Ta5Sb4 (I4/m, no. 87); revPBE; electronic density of states near the Fermi level (within about 0.4 eV) 0.379 states/eV per atom
AgCuAl2(11-20) surface (R3m, no. 160), thickness t = 5.8 Å; SevenNet-0 (machine-learned potential); specific surface energy 0.96 J/m²
PtSn4(110) surface (Ccce, no. 68), thickness t = 5.6 Å; r2SCAN meta-GGA; specific surface energy 0.53 J/m²
W2S3Te (P3m1), P substituting for S (site 3 of 3), 1 in 12; PBE+D3(BJ); unit-cell edge length a 3.244 Å; length of lattice vector c 12.36 Å; avg. dopant–NN distance (3 neighbors) 2.438 Å; volumetric strain based on volume per atom -0.676 %